boron nitride (BN), germanium-for-nitrogen substitution in a sheet, site fraction 1/16; SevenNet-0 (machine-learned potential); energy of substitution 7.02 eV
rhombohedral GeSb2Se4 (R3m, no. 160), 2D slab, 1L nanosheet; HSE06; theoretical bandgap energy 0.30 eV
orthorhombic LiBi2 (Cmcm, no. 63); PBEsol; ΔH_f -0.20 eV atom⁻¹
Ti2WMoS8 (P3m1), As substituting for S (site 5 of 8), 1 in 24; PBE+D3(BJ); energy of substitution 2.08 eV
TiSn3S4TeSe3 (R3m); r2SCAN (remark: doubtful: it includes the strain energy of another functional's geometry); mixing enthalpy with respect to R3m TiSn3S4Te4 and R3m TiSn3S4Se4 3.980 meV/atom
(110)-oriented orthorhombic ordered Zr0.5Ti0.5Si2 surface (F222, no. 22), 8.6 Å thick layer; optB88-vdW; N(E) within ~0.2 eV of E_F 0.641 states/eV per atom
monoclinic In2Al2P3As (Pm, no. 6), neutral phosphorus on the arsenic site, pure-element reservoirs, 32-atom supercell; SevenNet-l3i5 (machine-learned potential); defect formation energy -0.18 eV
(100)-oriented orthorhombic FeSnAs surface (Pmn21, no. 31), 6.0 Å thick layer; PET-OMat-S (machine-learned potential); surface formation energy 0.93 J m-2